Simulation summary

(10-10) FrKI2 surface (space group R-3m), 9.0 Å thick by PET-MAD-S 1.6 (machine-learned potential) -> surface energy 0.19 J/m²
(010) ordered Ga0.5Al0.5As0.5Sb0.5 surface (space group Pmm2), 6.3 Å thick by r2SCAN+D4+SOC (remark: doubtful: it includes the strain energy of another functional's geometry) -> surface energy 0.81 J/m²
Y3ZnGa2 (space group P4/mmm), (110) surface, 7.4 Å film by HSE12s (remark: doubtful: it includes the strain energy of another functional's geometry) -> surface energy 1.13 J/m²
(11-20) Ag6Al surface (space group R-3), 3.8 Å thick by MACE-MPA-0 (machine-learned potential) -> surface energy 0.85 J/m²
Ga5NAs4 (space group Imm2), (100) surface, 7.7 Å film by BEEF-vdW (remark: doubtful: it includes the strain energy of another functional's geometry) -> surface energy 0.48 J/m²
(11-20) Ru2PtAg surface (space group R3m), 8.1 Å thick by r²SCAN -> surface energy 2.22 J/m²
(11-20) WC-type ZrSe surface, 21.2 Å thick by LDA (remark: doubtful: it includes the strain energy of another functional's geometry) -> surface energy 1.73 J/m²
(101) La2Zr2O5Te2 surface (space group I4/mmm), 4.1 Å thick by GGA-PBEsol -> surface energy 0.72 J/m²
HfZr2N (space group Cmc21), (100) surface, 8.0 Å film by vdW-DF3-opt1 (remark: doubtful: it includes the strain energy of another functional's geometry) -> surface energy 2.28 J/m²
(001) CrPd4 surface (space group I4/m), 5.8 Å thick by r2SCAN+rVV10 (remark: not the ground state; doubtful: it includes the strain energy of another functional's geometry) -> surface energy 2.03 J/m²
(010) ordered GeSe0.5Te0.5 surface (space group Cm), 10.1 Å thick by vdW-DF3-opt2 (remark: doubtful: it includes the strain energy of another functional's geometry) -> surface energy 0.48 J/m²
(100) In4GaNAs4 surface (space group I-4), 4.5 Å thick by r²SCAN -> surface energy 1.04 J/m²